Task: estimate the DFT (r2SCAN) result for ZrTiPd2Si4 in Pm (-1.5% biaxial strain in the (001) plane).
Answer: electronic density of states near the Fermi level (within about 0.2 eV) 0.396 states/eV per atom, strain energy per atom 4.067 meV/atom and average in-plane stress (tensile positive) -2.757 GPa

Q: What does DFT-PBEsol give for ZrNi4Au4 in I4/mmm?
A: The electronic density of states near the Fermi level (within about 0.2 eV) is 0.528 states/eV per atom.

Task: estimate the DFT-PBEsol result for Mg2Ge3 in C2/m.
Answer: electronic density of states near the Fermi level (within about 0.2 eV) 0.439 states/eV per atom

Task: estimate the DFT (r2SCAN) result for Ta₃Zr₂CN₄ in #156 (on the lattice of Ta3Nb2CN4).
Answer: electronic density of states near the Fermi level (within about 0.2 eV) 0.461 states/eV per atom

Q: What does TM give for WPt₅ in #123 (on the lattice of CrPt5) (remark: doubtful: the average over energy may be far from the value at the Fermi level itself, and can even change the other way)?
A: The electronic density of states near the Fermi level (within about 0.2 eV) is 1.108 states/eV per atom.

Q: What does DFT (r2SCAN) give for NbRh3 in P63/mmc?
A: The electronic density of states near the Fermi level (within about 0.2 eV) is 0.621 states/eV per atom, the Voigt–Reuss–Hill shear modulus is 139.6 GPa, the polycrystalline Young's modulus (Hill) is 358.0 GPa, the stiffness matrix element C11 is 470.8 GPa, the stiffness matrix element C12 is 174.8 GPa and the stiffness matrix element C13 is 162.7 GPa.

Q: What does DFT (r2SCAN) give for Ru₄IrPdGe₂ in #115 (on the lattice of Fe4IrPdGe2)?
A: The electronic density of states near the Fermi level (within about 0.2 eV) is 0.568 states/eV per atom.

Task: estimate the DFT (r2SCAN) result for Ni₅AgSe in #123 (on the lattice of Pd5AgSe).
Answer: electronic density of states near the Fermi level (within about 0.2 eV) 1.566 states/eV per atom

Task: estimate the DFT (r2SCAN) result for L12 PtNi₃ in #221 (+3% uniaxial strain along [110], other dimensions held).
Answer: electronic density of states near the Fermi level (within about 0.2 eV) 1.167 states/eV per atom, average band velocity magnitude at EF 2.972 10⁵ m/s, degree of spin polarisation around EF -73.13 %, largest atomic spin magnetic moment 0.876 μ_B, strain energy per atom 9.338 meV/atom and longitudinal stress in uniaxial tension (+) or compression (−) 8.965 GPa

Q: What does DFT-PBEsol give for TaPd in P4/nmm (+2% uniaxial strain along [100], other dimensions held)?
A: The electronic density of states near the Fermi level (within about 0.2 eV) is 0.566 states/eV per atom, the average band velocity magnitude at EF is 4.362 10⁵ m/s, the strain energy per atom is 5.598 meV/atom and the longitudinal stress in uniaxial tension (+) or compression (−) is 5.436 GPa.

Q: What does DFT (LDA) give for SrAg₃ in #166?
A: The electronic density of states near the Fermi level (within about 0.2 eV) is 0.345 states/eV per atom and the average band velocity magnitude at EF is 8.696 10⁵ m/s.

Task: estimate the DFT-PBEsol result for Cu₄Ag₃Sn₃ in #156 (-4.5% biaxial strain in the (0001) plane, other dimensions held).
Answer: electronic density of states near the Fermi level (within about 0.2 eV) 0.347 states/eV per atom, strain energy per atom 52.59 meV/atom and average in-plane stress (tensile positive) -11.25 GPa

Q: What does DFT (r2SCAN) give for V₂Pd₃Au₃ in #69 (remark: doubtful)?
A: The electronic density of states near the Fermi level (within about 0.2 eV) is 0.537 states/eV per atom.

Task: estimate the DFT-PBEsol result for TbAuCu₄ in #216 (on the lattice of UAuCu4) (remark: doubtful).
Answer: electronic density of states near the Fermi level (within about 0.2 eV) 1.611 states/eV per atom

Task: estimate the DFT (r2SCAN) result for Zr₆CBi in #148.
Answer: electronic density of states near the Fermi level (within about 0.2 eV) 0.491 states/eV per atom, Voigt–Reuss–Hill shear modulus 56.23 GPa, polycrystalline Young's modulus (Hill) 143.9 GPa, stiffness matrix element C11 186.0 GPa, stiffness matrix element C12 64.95 GPa and stiffness matrix element C13 72.51 GPa

Task: estimate the HISS+SOC result for PdNi₂InSb in #156 (+3% biaxial strain in the (0001) plane, other dimensions held).
Answer: electronic density of states near the Fermi level (within about 0.2 eV) 0.377 states/eV per atom, strain energy per atom 29.84 meV/atom and average in-plane stress (tensile positive) 9.084 GPa

Q: What does PBEsol+SOC give for CrCo2Ge in P4/mmm?
A: The electronic density of states near the Fermi level (within about 0.2 eV) is 0.511 states/eV per atom, the largest atomic spin magnetic moment is 2.070 μ_B and the magnitude of the largest atomic orbital magnetic moment is 0.020 μ_B.

Task: estimate the mBEEF result for La₂Ni₄GaAl₃ in #115.
Answer: electronic density of states near the Fermi level (within about 0.2 eV) 0.753 states/eV per atom

Task: estimate the optB88-vdW result for Pt in R-3m (+2% biaxial strain in the (0001) plane, other dimensions held).
Answer: electronic density of states near the Fermi level (within about 0.2 eV) 1.998 states/eV per atom and average band velocity magnitude at EF 3.203 10⁵ m/s

Q: What does DFT-PBEsol give for Mg4Rh2PtAu in R-3m?
A: The electronic density of states near the Fermi level (within about 0.2 eV) is 0.178 states/eV per atom.

Task: estimate the DFT-PBEsol result for WPtNi₂Al₄ in #160 (+1.5% uniaxial strain along [11-20]).
Answer: electronic density of states near the Fermi level (within about 0.2 eV) 0.558 states/eV per atom, strain energy per atom 1.458 meV/atom and longitudinal stress in uniaxial tension (+) or compression (−) 2.385 GPa

Q: What does DFT (LDA) give for In₃BN₂As₂ in #25?
A: The electronic density of states near the Fermi level (within about 0.2 eV) is 0.418 states/eV per atom.

Task: estimate the DFT (r2SCAN) result for FePt2Zn in P4/mmm (+1.2% biaxial strain in the (001) plane).
Answer: electronic density of states near the Fermi level (within about 0.2 eV) 0.414 states/eV per atom, average band velocity magnitude at EF 5.975 10⁵ m/s, degree of spin polarisation around EF -52.59 %, largest atomic spin magnetic moment 3.297 μ_B, strain energy per atom 3.036 meV/atom and average in-plane stress (tensile positive) 2.921 GPa

Q: What does OFR2 give for FePt₂Ga in #139 (-1% uniaxial strain along [001])?
A: The electronic density of states near the Fermi level (within about 0.2 eV) is 0.440 states/eV per atom, the average band velocity magnitude at EF is 4.953 10⁵ m/s, the degree of spin polarisation around EF is -48.34 % and the largest atomic spin magnetic moment is 2.972 μ_B.